1. a-GaZnO (Ga:Zn = 1:5), O atom (bonded to 1 Ga and 3 Zn; 2.90 Å from the defect) at interstitial H (charge -1; as H on metal; nearest metals Zn at 1.7 Å, Zn at 2.0 Å, Zn at 2.2 Å, Zn at 3.0 Å and Ga at 3.2 Å): LAK on r2SCAN geometries (remark: such values missed their lab check; a learned potential made the glass; usually not the lowest form at this charge) oxygen-17 quadrupolar coupling C_Q 2.14 MHz
2. the C11b MoSi2(110) / 7.1 F atoms per nm² / C11b MoSi2(110) junction, listed from the bottom up, close-packed rows parallel: GGA-PBEsol (remark: the same calculation in r2SCAN missed its lab check; an idealized interface; the parted faces rebuild; a lower structure may exist) work of separation W_sep at the weakest plane 2.38 J/m2
3. the aqueous oxidation of the Si-H bond of Si(SiH3)(NH2)(OH)-H (a cluster model of silicon with nitrogen) by H2O2, 3 further explicit waters, etchant at 1 mol/L, multistep oxidation: PBE0-D3(BJ)/SMD//B3LYP-D4 (remark: this method missed its lab check; the change with temperature is unreliable; probably overstates the barrier, as another protonated group would leave first) log10 of the Eyring rate constant per bond (s⁻¹) at 80 °C and 1 M etchant 2.7
4. hafnon (HfSiO4), bismuth incorporated on the hafnium sublattice, charge-state-specific ground-state geometry: HSE (remark: not checked against measurements) charge-state transition level (+/0) referenced to the VBM 1.87 eV, shift per unit pressure of the (+1/0) defect level measured from the valence band edge, ET − EV 40 meV/GPa, ∂(E_CBM − ε(+1/0))/∂P -16 meV/GPa
5. single Cl atom inserted into amorphous Ru50Ta50, in one cell, at the most stable site, with nearby atoms Ta 2.41, Ta 2.45, Ru 2.48, Ta 2.53, Ta 2.57, Ta 2.66 Å away: r²SCAN (remark: a learned potential made the glass) net Bader charge of the chlorine atom -0.97 e, approximate partial volume of Cl 15.9 Å3, largest displacement of any host atom (here Ta) 1.22 Å
6. reaction of aqueous OH⁻ with Si(SiH3)3-F (a cluster model of Si after halogen etching) that breaks the Si-F bond, no further explicit waters, etchant at 1 mol/L, associative path: PBE0-D3(BJ)/SMD//B3LYP-D4 (remark: this method missed its lab check; the change with temperature is unreliable; with so few waters the separated reactants lie too high, so the etchant seems too reactive) log10 of the Eyring rate constant per bond (s⁻¹) at 80 °C and 1 M etchant 8.0
7. V_O with 2 N substituting for 2 adjacent O, near the amorphous Al2O3/amorphous In3GaZn2O8 interface, 0.4 Å into the a-In3GaZn2O8 from interface 1: HSE (remark: one site in one model; this method missed its lab check) isotropic N-14 hyperfine coupling constant of the atom with the largest spin density, charge state +4 25.3 MHz
8. diamond cubic Si, substitutional hafnium impurity, optimal growth conditions for doping, Hf at -1.72 eV and Si at 0 eV on a chemical-potential scale where the pure elements are 0: r2SCAN with HSE06 band edges (remark: not converged with the cell's size; not checked against measurements) E_f(q = +1, EF = E_VBM) 3.77 eV
9. S-substituted amorphous HfO2 (7.5 O/nm² replaced, initially bare surface), 1.20 nm² surface cell: r2SCAN+rVV10 (remark: a rebuilt layer, which a real surface needn't reach; from a provisional projection; one patch of a glass that a learned potential made; the slab may be too thin) mean ICOHP in the starting surface of the hafnium–oxygen back bonds that remain intact, surface Hf subsequently bonded to 1 added S -4.88 eV, mean ICOHP per intact Hf–O back bond in the modified surface, surface Hf carrying 1 added S -4.85 eV
10. Al3 Ni1 (space group Pnma), Al excess of 0.2 at.%: r2SCAN + transition-state theory with r2SCAN vibrations (remark: this method missed its lab check on diffusion in compounds; leaves out a mechanism that could be faster; a lower path may exist) diffusion activation energy Q of Ni along [010] for net transport, not tracer diffusion, at 300 °C 2.40 eV, log10 of the mass-transport (non-tracer) diffusion coefficient of Ni along the b axis in cm²/s at 100 °C -34.9, log10 of the mass-transport (non-tracer) diffusion coefficient of Ni along the b axis in cm²/s at 300 °C -23.6, log10 of the mass-transport (non-tracer) diffusion coefficient of Ni along the b axis in cm²/s at 400 °C -20.5, frequency factor D0 of the nickel net-transport diffusivity (not the tracer value), b-axis direction 0.003 cm²/s, activation volume of the non-tracer, net-transport diffusivity of Ni in the [010] direction 0.37 atomic volumes
11. Ta5N6 (space group P63/mcm), Al migration by the interstitial mechanism: r²SCAN Bader charge on Al in the most stable configuration 2.52 e, μ(Al) in the lowest-energy state 0.0 μB, defect-induced volume change upon relaxation, lowest-energy state 2.7 Å3, d_min(Al-N) in the lowest-energy configuration 2.04 Å
12. Cu (space group Fm-3m), isolated 0.72 nm thick (100) slab, slab of 4 atomic layers, ordered Cl adlayer (7.8 atoms/nm²) on the top surface: r²SCAN Cl height above the topmost atom of the film 1.66 Å, smallest Cl adatom–Cu nearest-neighbour separation 2.44 Å
13. an O vacancy holding one H in amorphous In-Ga-Zn oxide (In:Ga:Zn = 2:1:3), charge -1, with H bonded to Zn at 1.61 Å, Zn at 1.80 Å, and 2.65 Å from the nearest O: r²SCAN (remark: a learned potential made the glass; this method's wavenumbers just missed their lab check) wavenumber of the stiffest harmonic H mode 1567 1/cm, H Bader charge -0.42 e
14. baddeleyite (ZrO2), vacancy-chlorine pair (V_Zr–Cl_O), -3 charge state, on the oxygen site with 3 zirconium neighbors between 2.05 and 2.16 Å: r²SCAN QTAIM charge of a single O atom 2.4 Å away from the defect centre -1.20 e, QTAIM charge of a single O atom 2.5 Å away from the defect centre -1.29 e, QTAIM charge of a single O atom 2.6 Å away from the defect centre -1.24 e, QTAIM charge of a single O atom 2.7 Å away from the defect centre -1.30 e, QTAIM charge of a single O atom 2.9 Å away from the defect centre -1.28 e, QTAIM charge of a single Zr atom 3.0 Å away from the defect centre 2.61 e
15. the gas-phase ion-pair formation e⁻ + CrO2 → CrO⁺ + O⁻ + e⁻: r2SCAN-D4//ωB97X-D3(BJ) (remark: not checked against measurements) thermochemical threshold Eth(0 K) 12.37 eV
16. Li1 O3 Ta1 (space group R3c), LiNbO3-type, (01-12)[0-111] shear, other stress components relaxed: r²SCAN (remark: on a k-mesh that may miss the band edges) computed bandgap under a shear strain of 0% 4.34 eV, computed bandgap under a shear strain of 1.4% 4.32 eV, computed bandgap under a shear strain of 3.5% 4.30 eV, computed bandgap under a shear strain of 7% 4.24 eV, computed bandgap under a shear strain of 10.5% 4.18 eV, computed bandgap under a shear strain of 14% 4.15 eV
17. Bi2 Tl1 (space group P6/mmm), crystal structure from r2SCAN: LAK + Boltzmann transport with a constant mean free path (remark: the same calculation in r2SCAN missed its lab check; without dispersion, so weakly bound layers or chains may lie too far apart; the lattice has imaginary phonons at 295 K in one or more functionals) 1/(e·abs(mean RH)) at 295 K 2.83 ×10²² cm⁻³, Hall-effect mobility at 295 K per nm of carrier mean free path 2.08 cm² V⁻¹ s⁻¹
18. P6_3mc GaN with a substitutional Be_Ga concentration of 6.1×10²⁰ cm⁻³ (1.39% of Ga sites), non-SOC calculation, ordered array of neutral impurities, host at its undoped r2SCAN lattice constants: r²SCAN (remark: not checked against measurements) dopant scattering strength for holes 0.08 eV from the band edge at scattering vector 0.40 Å⁻¹, as rms matrix element times cell volume 45 eV Å³
19. the reaction CH2NH* → CH2N* + H* on N/Ti-terminated TiN(100): harmonic transition-state theory on rev-vdW-DF2 (remark: this method missed its lab check on barriers) log10 of the forward rate constant in s⁻¹ at 200 °C 2.5, log10 of the forward rate constant in s⁻¹ at 300 °C 4.3, log10 of the forward rate constant in s⁻¹ at 400 °C 5.6, base-10 logarithm of the per-site reverse rate constant in s⁻¹ at 300 °C and unit coverages 8.6, log10 of the reactive sticking coefficient at 300 °C -3.4
20. surface-bound W(C6H6)2 on silicon-terminated tetragonal WSi2(112): rev-vdW-DF2 r_max(W–C), adsorbate-internal bonds 2.37 Å, d_max(C-C) within the adsorbate 1.43 Å
21. N1 V2 (space group P-31m), interstitial ruthenium: PBEsol on r2SCAN geometries (remark: not checked against measurements) solution energy of Ru relative to bulk Ru 4.96 eV
22. PF3* → PF2* + F* on Ir(111): r2SCAN+rVV10//rev-vdW-DF2 (remark: not checked against measurements) ΔrE for separately adsorbed species 0.59 eV
23. gas-phase reaction Zr(NCO)(OMe)3 → Zr(OMe)3 + NCO: a collision-limit estimate on ωB97M(2)//PBE0-D3(BJ) (remark: not checked against measurements) log10(k∞,max/s⁻¹) at 200 °C -36.7, log10(k∞,max/s⁻¹) at 300 °C -26.8, log10(k∞,max/s⁻¹) at 400 °C -19.9
24. S1 Zn1 (space group F-43m), undissociated 60° dislocation, Burgers vector 1/2⟨110⟩, line along ⟨110⟩, glide plane (111), core structure: glide set, with a 5/7 ring and a single period, dipole array with cores 19 Å apart: r²SCAN (remark: not checked against measurements) min. bond angle (Zn core) 91 degrees, upper limit of the bond-angle range at the Zn core 148 degrees, minimum relative change in atomic Voronoi volume at the Zn core, relative to bulk -5.9 %, max. ΔV/V_bulk of the atomic Voronoi cells at the Zn core 18.8 %
25. single N-for-O substitution in an amorphous oxide with cation composition In:Ga:Zn = 4:2:3, replacing O that had bonds to Ga (1.82 Å), Zn (1.97 and 2.02 Å) and In (2.26 Å), n-type limit (EF at CBM), ½N2 and ½O2 reservoirs: HSE06 (relaxed in HSE06) (remark: a learned potential made the glass; not checked against measurements, and a related check on crystals missed; one site in one model) E^f (q = +1) 5.98 eV, E^f (q = 0) 5.14 eV, E^f (q = -1) 4.10 eV
26. gaseous AlMe2Et, name: ethyldimethylaluminium: binary-encounter-Bethe (BEB) theory on Hartree-Fock orbitals with an ωB97M-V threshold (remark: not checked against measurements) maximum of the total ionization cross section σ_ion(E) for electron collisions 14.9 Å², position of the maximum in the electron ionisation cross-section 69 eV
27. C (space group Fd-3m), Au on C's site, neutral, 3 unpaired electrons, 1e20 defects/cm³: HSE06 (partly with r2SCAN force constants) + T-matrix and Boltzmann transport (remark: the same calculation in r2SCAN missed its lab check; leaves out scattering by the defect's spin or reorientation; from a small supercell, whose images affect the defect strongly) mode-averaged phonon scattering rate at 4 THz due solely to defect-induced mass disorder 31 ns⁻¹, mode-averaged phonon scattering rate at 6 THz due solely to defect-induced mass disorder 1600 ns⁻¹, mode-averaged phonon scattering rate at 8 THz due solely to defect-induced mass disorder 230 ns⁻¹, mode-averaged phonon scattering rate at 12 THz due solely to defect-induced mass disorder 75 ns⁻¹, mode-averaged phonon scattering rate at 16 THz due solely to defect-induced mass disorder 55 ns⁻¹, mode-averaged phonon scattering rate at 24 THz due solely to defect-induced mass disorder 75 ns⁻¹
28. an isolated pair of neutral P and Nb atoms, lowest electronic state found: scalar-relativistic r2SCAN highest occupied orbital eigenvalue εH at 0.2 Å -3.68 eV, highest occupied orbital eigenvalue εH at 0.25 Å -3.22 eV, highest occupied orbital eigenvalue εH at 0.3 Å -3.19 eV, highest occupied orbital eigenvalue εH at 0.35 Å -3.13 eV, highest occupied orbital eigenvalue εH at 0.4 Å -2.42 eV, highest occupied orbital eigenvalue εH at 0.45 Å -4.92 eV
29. the gas-phase reaction Ta(CH3O)5 → TaO(CH3O)4 + CH3: PBE0-D3(BJ) (remark: not checked against measurements) enthalpy of reaction at 298 K 353.6 kJ mol⁻¹, reaction entropy ΔS at T = 298 K and p = 1 bar 165 J/(mol K)
30. B82-Zr2Al (space group P63/mmc): rev-vdW-DF2 maximum phonon frequency without LO-TO splitting 301 1/cm, ZPE 0.034 eV atom⁻¹, S_vib at 298 K per mole of formula units 94.7 J/(mol K)
31. first transition state in the aqueous cleavage of the Si-O bond of Si(OH)3-OHf(OH)3 (a cluster model of a silicate of Hf) by H3PO4, 3 further explicit waters, etchant at 1 mol/L, associative path; at this point: Si-O forms and H transfer: B3LYP-D4/C-PCM distance between the central Si and the leaving O 1.692 Å, magnitude of the imaginary vibrational frequency 795 1/cm, interatomic distance r(Si-O) for the developing bond 1.866 Å, attack angle relative to the bond to the leaving group 90 degrees
32. glassy InGaZnO4, O atom (of a hydroxyl; neighbours Ga at 1.90 Å (which has 4 O), In at 2.29 Å (5 O); H at 0.985 Å; 0.98 Å from the defect) at interstitial H (charge +1; as a hydroxyl; nearest metals Ga at 2.4 Å, Zn at 2.5 Å, In at 2.7 Å, Ga at 2.8 Å and In at 3.1 Å), 1 eV line broadening, absolute energy scale set by the measured peak of ZnO: LAK with a full core hole on r2SCAN geometries (remark: such values missed their lab check; a learned potential made the glass) photon energy at which the O K-edge absorption cross section first reaches 0.25 Mb 533.38 eV, normalized first moment of the O K-edge XAS spectrum over 528–548 eV 539.32 eV, O K-edge XAS peak position (1st of 2 peaks) 534.8 eV, O K-edge absorption peak energy (2nd of 2 peaks) 538.5 eV